First-principles data

## HfZrO4 [Pc], Si on Hf's site next to W on Hf's site, polar orthorhombic phase, Hf and Zr in alternate (001) planes, charge 0, spin 1, about C1 symmetry, nucleus: O with 1 W at 2.08 Å, 2 Zr at 2.15 to 2.23 Å and 1 Hf at 2.24 Å, 2.08 Å from the atom with the most spin
DD-PBE0 on HSE06 geometries results
isotropic part of the ¹⁷O hyperfine tensor: 1.48 MHz
axial component of the ¹⁷O hyperfine tensor, (A∥ − A_iso)/2: 1.96 MHz
Voronoi spin population of the atom: 0.065 electrons

## orthorhombic RhSi [Pnma], chemical (antisite) disorder, long-range order parameter 0.50, where 1 is ordered and 0 random
r2SCAN on PBEsol geometries results
remark: the lattice partly rebuilt itself on relaxing; a cell changed shape, which a film might not allow; not fully relaxed
density of states at the Fermi level: 0.35 states/(eV atom)
energy per atom relative to the perfect crystal: 0.286 eV per atom

## Ge atom inserted into amorphous TaB2, relaxed from the largest voids, mean over sites
PBEsol on r2SCAN geometries results
remark: not checked against measurements; a learned potential made the glass
solution energy relative to bulk Ge: 1.49 eV

## N vacancy near the interface of Al0.5Ga0.5N strained in-plane to the GaN(0001) lattice, 6.1 Å into the Al0.5Ga0.5N from interface 1, the Ga face, (0001), of GaN against Al0.5Ga0.5N, at a site bonded to 2 Al + 2 Ga
HSE06 results
remark: one site in one model; this method missed its lab check
mass-weighted displacement ΔQ between charge states +3 and +1: 7.3 amu^½ Å

## initially clean Al(100) with 0.8 F atoms added per nm², recoil ejection of Al from the surface, kick along the outward normal to the Al atom, which has 8 Al-Al and 1 Al-F bonds to the surface and lies 1.16 Å below the highest atom, 1.27 nm² cell at 0 K, one trajectory after a recoil of 4.996 eV
r2SCAN molecular dynamics results
restoring force F acting on the recoiling Al atom at 81.45 fs: 0.88 eV/Å
restoring force F acting on the recoiling Al atom at 102.83 fs: 0.68 eV/Å
restoring force F acting on the recoiling Al atom at 125.72 fs: 0.33 eV/Å

## CoSi [P213], N trapped at a vacancy of Si, N next to 3 Co
r2SCAN results
remark: not checked against measurements
interstitial N–vacancy binding energy without zero-point correction (positive = attractive): 1.71 eV
interstitial N–vacancy binding energy including zero-point energy (positive = attractive): 1.75 eV

## water-mediated cleavage of the Si-O bond of Si(CH2CH2CF3)(OH)2-OSiH3 in the aqueous phase (cluster stand-in for a low-k film or silane monolayer), 3 further explicit waters, in pure water, associative path
LC-ωPBE-D3(BJ)/SMD//B3LYP-D4 results
remark: this method missed its lab check; in ωB97M-V/SMD it lies below a neighboring minimum, so is no barrier from that side
Gibbs free energy of the first transition state (Si-O bond formation and 2 H transfers) relative to the separated reactants at 25 °C: 100.1 kJ/mol
ΔG_TS2 (Si-O breaking + H transfer, T = 25 °C, relative to the free reactants): 94.4 kJ/mol

## baddeleyite-type HfO2, Se at the O position (Se_{O}), charge +3, spin 1/2, on the O site with 3 Hf at a mean 2.08 Å, about C1 symmetry, nucleus: O with 4 Hf at 2.12 to 2.39 Å, 3.14 Å from the atom with the most spin
HSE06 results
remark: this charge is never the stable one
p-orbital spin population in the atom's PAW sphere: 0.021 electrons

## amorphous In-Ga-Zn-O (In:Ga:Zn = 4:1:1), In atom (with a share of the trapped electrons; neighbours O at 2.13, 2.18, 2.19, 2.28 and 2.36 Å; nearest metal In at 2.92 Å; 2.16 Å from the defect) at an O vacancy (charge 0; the missing O was bonded to 4 In; nearest metals In at 1.9 Å, In at 2.2 Å, In at 2.3 Å, In at 2.7 Å and In at 3.9 Å)
HSE06 ΔSCF on r2SCAN geometries results
remark: not checked against measurements; a learned potential made the glass
ΔEB(In 3d) with respect to the pristine-film In average: -0.27 eV

## SiO2/GaN(1-100) stack, Si atom (bonded to 3 O at 1.57 to 1.85 Å and 1 N at 1.79 Å; 2.2 Å from the defect's centre; 0.7 Å into the amorphous SiO2 from the interface) at an O vacancy (charge +2; 1.4 Å into the amorphous SiO2 from the interface) in a stack
r2SCAN ΔSCF on HSE06 geometries results
remark: atoms' shifts narrowly missed their lab check; one small model of the interface; the frozen core made Si's shifts 12% too large in test molecules; not converged with the cell's size
Si 2p BE shift vs. the same atom without the defect: 1.95 eV

## bare tetragonal SrTiO3(001), TiO2-ended, ordered monolayer of the carboxylic acid C11H5F17O2 (R-COOH → RCOO* + H*, R = 1H,1H,2H,2H-perfluorodecyl, H* on a surface anion), 2.2 molecules per nm², 2 per cell
rev-vdW-DF2 results
remark: not checked against measurements
energy change per molecule on reaction of the gas with the uncoated surface (negative if energy is released): -2.69 eV
area-normalized reaction energy with respect to the uncoated substrate and the vapor (negative values favorable): -5.9 eV/nm²

## amorphous Ga-Zn-O with Ga:Zn = 1:5, O atom (bonded to 1 Ga and 3 Zn; 3.57 Å from the defect) at interstitial H (charge +1; as a hydroxyl; nearest metals Zn at 2.6 Å, Zn at 2.6 Å, Zn at 2.7 Å, Zn at 3.1 Å and Ga at 3.4 Å)
r2SCAN results
remark: such values missed their lab check; a learned potential made the glass; includes a lasting rearrangement of the glass
¹⁷O quadrupole coupling C_Q (eQV_zz/h): 2.35 MHz
η (EFG): 0.31

## reaction IrCp(CO)2* → IrCp(CO)* + CO* on Ir(111) precovered with 5.6 CO per nm², 1.61 nm² cell
RPBE//rev-vdW-DF2 results
TS energy vs. gas-phase reactant: 0.76 eV

## cubic ZrC [Fm-3m], vacancy-mediated Zn diffusion, on C's site, paired with a vacancy of C
r2SCAN results
remark: this method missed its lab check
extrinsic diffusion activation energy (fixed vacancy concentration): 3.15 eV

## 4H-SiC [P6_3mc], N–O defect pair (N_{C}–O_{C}), on the hexagonal site of C and the hexagonal site of C, net spin 1 μB at charge +2 and 0 μB at charge +1, in a metastable form at charge +1
HISS results
remark: the pair isn't bound at some charges; other motions may carry the capture; such barriers missed their lab check, and real ones can be far lower
activation barrier for capture of an electron at charge +2, Marcus model: 0.07 eV

## aqueous complex formation ([Ba(H2O)9]^2+ + C6H4O2^2- = [Ba(C6H4O2)(H2O)6] + 3 H2O), ligand, in any protonation state: catecholate
ωB97M-V/C-PCM//B3LYP-D4 with no outer waters results
remark: the same calculation in ωB97M-V/SMD missed its lab check
log10 K_assoc at T = 25 °C: 18.2

## Mg3CdTe4 [P-43m], Bi on Cd's site, an ordered alloy
DD-RSH-CAM results
E_ZPL (hole capture, initial charge 0): 2.14 eV
dFC (hole capture, initial charge state 0): 0.86 eV
mean phonon energy ħω for hole capture at q = 0: 13 meV
lower bound to the Huang-Rhys S factor for hole capture at a centre in charge state 0: 64.5
classical barrier height Eb for nonradiative h⁺ capture at q = 0: 0.47 eV
PL band maximum ħω_max for radiative capture of a VBM hole in charge state 0: 1.27 eV

## H_i defect in amorphous In-Ga-Zn oxide, cation ratio In:Ga:Zn = 1:4:1, 174-atom sample no. 5, Fermi level at the conduction band minimum, against ½H2
HISS results
remark: a learned potential made the glass; not checked against measurements
defect formation energy at the lowest-energy site (q = -1, OH beside two trapped electrons): -0.17 eV

## ZnO(10-10) (wurtzite, clean surface), F atom (bonded to Mo; F-Mo 1.85 Å) of intact adsorbed MoF6, coverage 0.75 per nm²
r2SCAN on r2SCAN+rVV10 geometries results
remark: at best metastable, as a reacted form is lower; a bond of the surface opens; less sure, as electrons probably drifted into a level that the hole pulls down
Bader atomic charge q(F) in the core-hole final state, hole charge counted: 0.05 e
gain in QTAIM electron population of the adsorbate due to the core hole (exaggerates the charge transfer): 0.53

## loss of one CH3CH(CH2)CH3 ligand from Al(CH3CH(CH2)CH3)2(Cp)* to give Al(CH3CH(CH2)CH3)(Cp)* and CH3CH(CH2)CH3* on the Al/Ru termination of RuAl(110)
rev-vdW-DF2 results
remark: this method missed its lab check; an adsorbate's ring lies on the surface, and has nearly left its metal; the barrier may be too low, as DFT didn't follow the whole path
reaction barrier measured from the adsorbed reactant: 0.62 eV

## second transition state in the aqueous cleavage of the Si-O bond of Si(OH)2-O in the ring Si(OH)2O(SiH2O)2 (a cluster model of strained SiO2) by water (helped by NH3), 3 further explicit waters, etchant at 1 mol/L, associative path; at this point: Si-O breaks
ωB97M-V/SMD//B3LYP-D4 results
Si-O Wiberg bond order (bond to the leaving group): 0.25
partial charge on the central Si from IAO population analysis: 1.89 e
partial charge on the leaving oxygen from intrinsic atomic orbital analysis: -1.05 e

## amorphous SnO2, reaction Sn-O + H2 → Sn-H + H-O of one molecule with one Sn-O bond, at one 1.93 Å bond picked for a low transition state and for a low product, with the attacked Sn bonded to 5 O, and the leaving O to 2 Sn at an angle of 128° to the bond
PBE0-D3(BJ) on r2SCAN+rVV10 geometries results
remark: barely checked against measurements; a learned potential made the glass; probably about 0.2 eV too low, to judge by coupled cluster on molecules; the search is unsure in glasses with a metal; reducing the cations instead may be far more favourable; the attacked bond doesn't fully break
ΔE‡ (relative to the separated gas molecule and glass): 0.53 eV
activation energy Ea from the lowest-energy pre-reaction state at the bond: 0.26 eV

## Al at the Si site near the SiO2-on-Al0.25Ga0.75N polar-face interfaces, 2.4 Å into the amorphous SiO2 from interface 1, the metal face, (0001), of Al0.25Ga0.75N against SiO2, at a site bonded to 4 O
TASK results
remark: one site in one model; one charge is only metastable; involves a charge at which the stack's own anions bond to each other; the same calculation in HSE06 missed its lab check
(+1/0) charge transition level above the VBM of Al0.25Ga0.75N: -0.93 eV

## β-ZrF4(100) slab, ligand transfer F* + CH3COOH → CH3COO* + HF, which hands CH3COO to a top Zr atom (originally bonded to 6 F), 1.54 nm² cell
ωB97M-V//r2SCAN+rVV10 results
remark: not checked against measurements
initial-state adsorption energy E_ads (negative values indicate binding): -1.75 eV
energy of the adsorbed product state with respect to the separated reactants: -0.85 eV
net reaction energy including product desorption, relative to the separated reactants, for the lowest-energy surface form found: -0.74 eV